| crystal | symmetry | system | theory | remark | 50% quantile of the κ_L-weighted phonon frequency distribution [1/cm] | 90% quantile of the κ_L-weighted phonon frequency distribution [1/cm] |
|---|---|---|---|---|---|---|
| tetragonal As₄CdGe₂Zn | I4̄ | T = 600 K | r²SCAN | - | 33 | 103 |
| monoclinic CeK₃Se₆Y₂ | C2/m | T = 300 K | r2SCAN+rVV10 | - | 62 | 129 |
| triclinic B₂ClLaO₄ | P1̄ | T = 600 K | r²SCAN | - | 421 | 940 |
| monoclinic CrFeO₆Y₂ | P2₁/c | T = 300 K | r2SCAN+U | - | 68 | 215 |
| orthorhombic Mo₂N₆Sr₃ | Imm2 | T = 600 K | r²SCAN | - | 62 | 407 |
| orthorhombic BeCdSe₂ | Pna2₁ | T = 600 K | r²SCAN | - | 30 | 78 |
| Sc3BO6 | Cmc21 | at 300 K | r²SCAN | - | 89 | 281 |
| monoclinic AsClCu₂O₄ | P2₁/m | T = 300 K | r²SCAN | - | 53 | 177 |
| triclinic CrMgO₈P₂Sr | P1̄ | T = 600 K | r2SCAN+U | - | 61 | 363 |
| orthorhombic BiO₆Rh₃ | Cmmm | T = 600 K | r²SCAN | - | 58 | 233 |
| orthorhombic B₅IMg₈N₁₀ | Imma | T = 600 K | r²SCAN | - | 85 | 277 |
| monoclinic O₄PdS | C2/c | T = 300 K | r²SCAN | - | 48 | 155 |
| rhombohedral SnTe | - | T = 300 K | r2SCAN+rVV10 | These force constants put the top of the spectrum at 143 cm⁻¹, where frozen waves give 133, so the fit is doubtful | 55 | 98 |
| monoclinic CeHo₃S₆ | P2₁/m | T = 600 K | r²SCAN | - | 42 | 101 |
| monoclinic AlInS₂ | C2/m | T = 300 K | r2SCAN+rVV10 | - | 70 | 291 |
| hexagonal Hf₂S | P6₃/mmc | T = 600 K | r²SCAN | - | 91 | 134 |
| rhombohedral AlGaSe₆Zn₃ | R3 | T = 600 K | r²SCAN | - | 34 | 58 |
| orthorhombic CoMn₂Sn | Imm2 | T = 600 K | r²SCAN | - | 74 | 159 |
| rhombohedral S₂Sn | R3̄m | T = 600 K | r2SCAN+rVV10 | - | 66 | 143 |
| FeOCl-type INTi | - | T = 300 K | r2SCAN+rVV10 | - | 56 | 412 |
| tetragonal BNbO₄ | I4₁/amd | T = 300 K | r²SCAN | - | 117 | 280 |
| rhombohedral KO₁₂Sb₃Zn₄ | R3 | T = 300 K | r²SCAN | - | 45 | 110 |
| monoclinic P₆Sr₃UY₂ | C2/m | T = 300 K | r2SCAN+rVV10 | - | 58 | 111 |
| orthorhombic AuBiO₃ | Pnma | T = 600 K | r2SCAN+rVV10 | - | 45 | 154 |
| CsSc5S8 | C2/m | at 300 K | r²SCAN | - | 79 | 199 |
| monoclinic S₃Sn₂ | P2₁/m | T = 600 K | r2SCAN+rVV10 | - | 33 | 112 |
| monoclinic BiKO₂ | C2/c | T = 300 K | r²SCAN | - | 33 | 265 |
| K2LaCl5 | Pnma | at 300 K | r2SCAN+rVV10 | - | 32 | 98 |
| AgMg2InS4 | I-42m | at 300 K | r²SCAN | - | 35 | 131 |
| K2MgMo2O8·2H2O | P-1 | at 300 K | r²SCAN | - | 47 | 134 |
| rhombohedral F₆PtZn | R3̄ | T = 600 K | r²SCAN | - | 58 | 141 |
| Cu2HgSnTeSe3 | Cm | at 300 K | r2SCAN+rVV10 | - | 21 | 82 |